DFT results

YGe3 (space group Cmcm) was studied in HSE06 (remark: without LO-TO splitting), where its highest optical phonon frequency at Γ equals 256 cm-1.

Within rVV10, trigonal Mo2TiS3Se3 (space group P3m1) (remark: without LO-TO splitting) is found to have a highest optical phonon frequency at Γ of 376 cm-1.

Within r2SCAN, cubic PdCuAl2 (space group Fm-3m) (remark: without LO-TO splitting) is found to have a highest optical phonon frequency at Γ of 291 cm-1.

Within HSE06, MoGe (space group Pm-3m) (remark: without LO-TO splitting) is found to have a highest optical phonon frequency at Γ of 197 cm-1.